First-principles data

At the rev-vdW-DF2 level, NMe2Pr adsorbed on bare Cu(111) (intact molecule, surface coverage 1.14 nm^-2) shows a shortest N(adsorbate)-Cu(surface) bond length of 2.28 Å.